{"formula": "Ru", "sg": "P63/mmc", "case": "N-O pair (interstitial N and interstitial O), 96-site supercell, 2.23 Å apart, sharing 1 host neighbour, N beside 4 Ru, O beside 4 Ru", "xc": "PBEsol on rescaled r²SCAN geometries", "remark": "not checked against measurements", "binding energy (positive for attraction) [eV]": -1.157}
{"formula": "single Pb atom on suspended single-layer 1T-PtSe2 with one V_Se in the top face", "xc": "r²SCAN+rVV10", "remark": "this method missed its lab check; may not be converged", "E_sheet + E_free atom − E_sheet+atom at the most stable site [eV]": 3.90, "energy at the penetration transition state, referenced to the free atom [eV]": -0.96, "energy change on moving one Pb atom from the bulk to its most stable site [eV]": -0.79, "relative energy of the pass-through transition state (zero: Pb atom in its bulk) [eV]": 2.15, "energy at the most stable site relative to an adatom on the pristine sheet [eV]": -2.36, "energy relative to an adatom on the pristine sheet at the transition state for passing through [eV]": 0.58}
{"formula": "one C atom on free-standing graphene with a six-atom hole (one ring)", "xc": "RPBE-D3(0) on r²SCAN+rVV10 geometries", "remark": "barely checked against measurements", "BE at the most stable site (vs. gas-phase atom, positive if bound) [eV]": 8.05, "energy relative to an adatom on the pristine sheet, at its deepest site [eV]": -6.91}
{"formula": "Mo (molybdenum)", "sg": "Im-3m", "case": "pair of substitutional chlorine (replacing molybdenum) and interstitial oxygen atoms, 108-site supercell, pair separation 4.08 Å, 1 common host neighbor, O coordinated by 5 Mo", "xc": "RPBE on rescaled r²SCAN geometries", "remark": "not checked against measurements; the interaction reaches far, so further shells and periodic images may matter", "binding energy (positive for attraction) [eV]": 0.254}
{"formula": "Cu", "sg": "Fm-3m", "case": "Mo-Mo pair (Mo on Cu's site), 108-site supercell, 3.65 Å apart, on lattice sites 3.57 Å apart, sharing 4 host neighbours", "xc": "RPBE on rescaled r²SCAN geometries", "remark": "the same calculation in r2SCAN missed its lab check on indium's pairs in Cu and Ag; the interaction reaches far, so further shells and periodic images may matter", "binding energy (positive for attraction) [eV]": 0.150}
{"formula": "Rh (elemental rhodium)", "sg": "Fm-3m", "case": "H_i-N_i defect pair, 108-site supercell, pair separation 3.94 Å, 1 common host neighbor, H coordinated by 6 Rh and N by 6 Rh", "xc": "r²SCAN", "remark": "not checked against measurements", "binding energy (positive for attraction) [eV]": -0.055}
{"formula": "one C atom on a suspended h-BN monolayer with a N-centred tetravacancy (the N and its three nearest neighbours removed)", "xc": "RPBE-D3(0) on r²SCAN+rVV10 geometries", "remark": "barely checked against measurements", "BE at the most stable site (vs. gas-phase atom, positive if bound) [eV]": 9.28, "energy relative to an adatom on the pristine sheet, at its deepest site [eV]": -8.25}
{"formula": "single-atom Pb on a suspended graphene sheet with a 4O-substituted divacancy rim", "xc": "HSE06+rVV10 on r²SCAN+rVV10 geometries", "remark": "the same calculation in r2SCAN+rVV10 missed its lab check", "E_sheet + E_free atom − E_sheet+atom at the most stable site [eV]": 0.61, "energy at the most stable site relative to an adatom on the pristine sheet [eV]": -0.15}
{"formula": "one Zr atom on unsupported monolayer h-BN with a hole formed by removing one N and its three neighbours, its 6 rim atoms each bonded to one H", "xc": "RPBE on r²SCAN+rVV10 geometries", "remark": "the same calculation in r2SCAN+rVV10 missed its lab check", "E_sheet + E_free atom − E_sheet+atom at the most stable site [eV]": 0.56, "energy at the penetration transition state, referenced to the free atom [eV]": 0.57, "energy at the most stable site relative to an adatom on the pristine sheet [eV]": -0.10, "energy relative to an adatom on the pristine sheet at the transition state for passing through [eV]": 1.03}
{"formula": "one silicon atom on free-standing single-layer hexagonal BN containing a single boron vacancy", "xc": "RPBE-D3(0) on r²SCAN+rVV10 geometries", "remark": "barely checked against measurements", "BE at the most stable site (vs. gas-phase atom, positive if bound) [eV]": 11.08, "energy relative to an adatom on the pristine sheet, at its deepest site [eV]": -10.42}
{"formula": "single Ru atom on suspended single-layer 1T-SnS2 with one V_S in the top face", "xc": "r²SCAN+rVV10", "remark": "this method missed its lab check; a lower state that displaces an atom of the sheet isn't counted", "E_sheet + E_free atom − E_sheet+atom at the most stable site [eV]": 6.36, "energy change on moving one Ru atom from the bulk to its most stable site [eV]": 0.32, "energy at the most stable site relative to an adatom on the pristine sheet [eV]": -1.64}
{"formula": "Ga single atom + 2 V_Se2 (adjacent columns) in free-standing 1H-WSe2 monolayer", "xc": "rev-vdW-DF2 on r²SCAN+rVV10 geometries", "remark": "the same calculation in r2SCAN+rVV10 missed its lab check", "E_sheet + E_free atom − E_sheet+atom at the most stable site [eV]": 2.21, "energy at the penetration transition state, referenced to the free atom [eV]": -1.42, "energy at the most stable site relative to an adatom on the pristine sheet [eV]": -1.25, "energy relative to an adatom on the pristine sheet at the transition state for passing through [eV]": -0.46}
{"formula": "NiSi (nickel monosilicide)", "sg": "Pnma", "case": "pair of substitutional arsenic (replacing silicon) and interstitial hydrogen atoms, MnP-type, 96 sites, 3.39 Å separation, no host atom shared as a neighbour, H surrounded by 3 Ni and 2 Si", "xc": "r²SCAN", "remark": "not checked against measurements", "binding energy (positive for attraction) [eV]": -0.021}
{"formula": "one Sc atom on free-standing monolayer InSe with one Se vacancy in the upper face", "xc": "HSE06+rVV10 on r²SCAN+rVV10 geometries", "remark": "the same calculation in r2SCAN+rVV10 missed its lab check; a lower state that displaces an atom of the sheet isn't counted", "E_sheet + E_free atom − E_sheet+atom at the most stable site [eV]": 3.42, "energy at the most stable site relative to an adatom on the pristine sheet [eV]": -0.57}
{"formula": "Al (aluminium)", "sg": "Fm-3m", "case": "interstitial O paired with F sitting off-centre in the Al vacancy, 108-site supercell, pair separation 2.66 Å, 1 common host neighbor, F coordinated by 3 Al and O by 4 Al", "xc": "PBEsol on rescaled r²SCAN geometries", "remark": "not checked against measurements; may include binding to the vacancy beside F; the interaction reaches far, so further shells and periodic images may matter", "binding energy (positive for attraction) [eV]": 0.208}
{"formula": "single Re atom on suspended single-layer 1T-TiS2 with one V_S in the top face", "xc": "RPBE on r²SCAN+rVV10 geometries", "remark": "the same calculation in r2SCAN+rVV10 missed its lab check", "E_sheet + E_free atom − E_sheet+atom at the most stable site [eV]": 4.86, "energy at the penetration transition state, referenced to the free atom [eV]": -3.22, "energy at the most stable site relative to an adatom on the pristine sheet [eV]": -0.55, "energy relative to an adatom on the pristine sheet at the transition state for passing through [eV]": 1.09}
{"formula": "isolated V atom on substrate-free 1H-WSe2 single layer with two side-by-side through-thickness Se divacancies", "xc": "rev-vdW-DF2 on r²SCAN+rVV10 geometries", "remark": "the same calculation in r2SCAN+rVV10 missed its lab check", "E_sheet + E_free atom − E_sheet+atom at the most stable site [eV]": 4.71, "energy at the penetration transition state, referenced to the free atom [eV]": -3.69, "energy at the most stable site relative to an adatom on the pristine sheet [eV]": -2.95, "energy relative to an adatom on the pristine sheet at the transition state for passing through [eV]": -1.93}
{"formula": "one Cl atom on free-standing graphene with an O-substituted divacancy (4 rim atoms replaced)", "xc": "rev-vdW-DF2 on r²SCAN+rVV10 geometries", "remark": "barely checked against measurements", "BE at the most stable site (vs. gas-phase atom, positive if bound) [eV]": 1.83, "ΔE relative to ½ Cl2, deepest site [eV]": -0.41, "energy relative to an adatom on the pristine sheet, at its deepest site [eV]": -0.76}